Calculated properties

## Rb2K2OBr2 [I4/mmm], (100) facet, thickness t = 10.3 Å
r2SCAN+D4 results
electron affinity: 1.23 eV

## LaNiBi [F-43m], (110) facet, thickness t = 9.4 Å
r2SCAN+rVV10 results
electron affinity: 2.96 eV

## chalcopyrite MgSnSb2, (110) facet, thickness t = 9.2 Å
r²SCAN results
electron affinity: 4.39 eV

## Na4TlI5 [Immm], (010) facet, thickness t = 9.9 Å
HISS+SOC results
electron affinity: 2.44 eV

## Hf2SnSe6 [C2/m], nanosheet, 1L
optB88-vdW results
electron affinity: 5.72 eV

## RbScO2, (110)-oriented film, thickness ≈ 10 Å, indices referred to the ordered cell
PBEsol results
electron affinity: 1.53 eV

## NaAcPo2 [R-3m], (10-10) facet, thickness t = 8.3 Å
HSE06 results
electron affinity: 2.99 eV

## KNaTeBr6 [P312], (11-20) facet, thickness t = 14.7 Å
r²SCAN results
electron affinity: 4.85 eV

## KCNS [Pbcm], (010) facet, thickness t = 13.1 Å
revTPSS results
electron affinity: 1.64 eV

## Sn2Ge3C [P3m1], (11-20) facet, thickness t = 3.9 Å
optB88-vdW results
electron affinity: 4.13 eV

## RbSrCl3 [Pnma], (001) facet, thickness t = 7.6 Å
r2SCAN+SOC results
electron affinity: 1.68 eV

## indium orthotantalate (InTaO4) [C2/m], (001) facet, thickness t = 6.6 Å
N12 results
electron affinity: 5.73 eV

## RhAsTe [P213], (001) facet, thickness t = 6.2 Å
r²SCAN results
electron affinity: 4.55 eV

## BeZn3Se4 [R3m], (11-20) facet, thickness t = 7.8 Å
r2SCAN+rVV10 results
electron affinity: 3.32 eV

## CsAgCl2 [P4/nmm], (100) facet, thickness t = 7.4 Å
HSE06 results
electron affinity: 2.36 eV

## SrMg2O3 [Immm], (100) facet, thickness t = 10.0 Å
HSE06 results
electron affinity: 1.76 eV

## In2PbF4, nanosheet
HSE06 results
electron affinity: 2.20 eV

## CsRbCaCl4 [I4mm], (100) facet, thickness t = 10.6 Å
GAM results
electron affinity: 1.43 eV

## YTaN2O [Pmc21], (110) surface, 6.3 Å film
HSE06 results
electron affinity: 3.49 eV

## Ta2Co2AlSb [I-42d], (110) facet, thickness t = 10.2 Å
HSE06 results
electron affinity: 4.19 eV

## scandium sesquiselenide (Sc2Se3) [Fddd], (010) facet, thickness t = 10.7 Å
r²SCAN results
electron affinity: 4.39 eV

## Rb2Cd2SSe2 [C2/m], (110) facet, thickness t = 8.1 Å
r²SCAN results
electron affinity: 2.12 eV

## Pb2SnS2Se [P-3m1], (11-20) facet, thickness t = 8.4 Å
LDA results
electron affinity: 3.79 eV

## 4H-silver monoiodide [P63mc], nanosheet, 1L
HSE06+D3 results
electron affinity: 3.23 eV